1. PdCu2 [I4/mmm]: r2SCAN meta-GGA EFG V_zz (Pd) 1.69 ×10²¹ V/m², asymmetry parameter η of the Pd EFG tensor 0.00, absolute value of eQV_zz/h at the palladium nucleus 27.0 MHz, max. NQR freq. (Pd) 8.10 MHz, EFG V_zz (Cu) -0.49 ×10²¹ V/m², asymmetry parameter η of the Cu EFG tensor 0.00
2. ScZr2ZnN [P4/mmm]: r2SCAN meta-GGA EFG V_zz (Sc) -7.35 ×10²¹ V/m², asymmetry parameter η of the Sc EFG tensor 0.00, absolute value of eQV_zz/h at the scandium nucleus 39.1 MHz, max. NQR freq. (Sc) 8.38 MHz, EFG V_zz (Zr) -16.8 ×10²¹ V/m², asymmetry parameter η of the Zr EFG tensor 0.31